Computed values

compound, symmetry, theory, remark, excess enthalpy over a mechanical mixture of F-43m CdS and F-43m ZnS [meV per atom]
cubic ordered Zn0.25Cd0.75S, No. 215, MACE-MPA-0 (machine-learned potential), -, 10.41
tetragonal ordered Zn0.5Cd0.5S, No. 115, DFT (LDA), doubtful: it includes the strain energy of another functional's geometry, 15.40